Computed values

When Ni<sub>3</sub>Cu<sub>2</sub>Al<sub>5</sub> in P4/mmm, tetragonal (-3% uniaxial strain along [110]) is calculated with SCAN (remark: doubtful: the k-mesh, or the interpolation on it, may be too coarse), the electronic density of states near the Fermi level (within about 0.2 eV) is 0.264 states/eV per atom. When CdSnSbBi in R3m, rhombohedral is calculated with r2SCAN, the electronic density of states near the Fermi level (within about 0.2 eV) is 0.504 states/eV per atom. When GeTa2C2Sn in P3m1 (-0.5% biaxial strain in the (0001) plane) is calculated with PBE, the electronic density of states near the Fermi level (within about 0.2 eV) is 0.505 states/eV per atom, the strain energy per atom is 0.527 meV per atom and the average in-plane stress (tensile positive) is -1.118 GPa. We ran r2SCAN on CsCl-type LiAu (+1% biaxial strain in the (111) plane) and found that its electronic density of states near the Fermi level (within about 0.2 eV) is 0.222 states/eV per atom, its Fermi velocity averaged over the Fermi surface is 11.63 10⁵ m/s, its strain energy per atom is 0.754 meV per atom and its average in-plane stress (tensile positive) is 1.333 GPa. We ran r2SCAN+SOC on HfV<sub>3</sub>N<sub>4</sub> in Pm-3m, cubic and found that its electronic density of states near the Fermi level (within about 0.2 eV) is 0.793 states/eV per atom. We ran vdW-DF2 on Ir4ZnAlB4 in C2/m and found that its electronic density of states near the Fermi level (within about 0.2 eV) is 0.208 states/eV per atom. We ran PBE on CrNbO<sub>4</sub> in Cmmm, orthorhombic and found that its electronic density of states near the Fermi level (within about 0.2 eV) is 0.148 states/eV per atom, its electron spin polarization in an energy window around E<sub>F</sub> is 91.65 % and its maximum spin magnetic moment on a single atom is 2.941 Bohr magnetons. When Ti<sub>2</sub>CSn MAX phase (+2.25% shear strain between [0001] and [1-100]) is calculated with r2SCAN, the electronic density of states near the Fermi level (within about 0.2 eV) is 0.439 states/eV per atom, the strain energy per atom is 2.311 meV per atom and the shear stress is 2.243 GPa. When Si5CGe4 in R3m (-2% uniaxial strain along [0001]) is calculated with r2SCAN, the electronic density of states near the Fermi level (within about 0.2 eV) is 0.052 states/eV per atom, the strain energy per atom is 5.162 meV per atom and the uniaxial stress (tension positive) is -4.294 GPa. When NiTeSe in P3m1, trigonal (-1% uniaxial strain along [0001]) is calculated with PBE, the electronic density of states near the Fermi level (within about 0.2 eV) is 0.511 states/eV per atom, the Fermi velocity averaged over the Fermi surface is 5.064 10⁵ m/s, the strain energy per atom is 0.278 meV per atom and the uniaxial stress (tension positive) is -0.386 GPa. We ran PBEsol on ZnCdAl in P4mm, tetragonal (-1% uniaxial strain along [110]) and found that its electronic density of states near the Fermi level (within about 0.2 eV) is 0.277 states/eV per atom, its Fermi velocity averaged over the Fermi surface is 10.45 10⁵ m/s, its strain energy per atom is 0.710 meV per atom and its uniaxial stress (tension positive) is -0.971 GPa. We ran LDA on anti-NiAs-type NbN (+1.6% uniaxial strain along [1-100]) and found that its electronic density of states near the Fermi level (within about 0.2 eV) is 0.303 states/eV per atom and its Fermi velocity averaged over the Fermi surface is 4.173 10⁵ m/s.